## Au2InSb [Pm]
DFT-HSE06 results
calculated VBM–CBM gap: 0.00 eV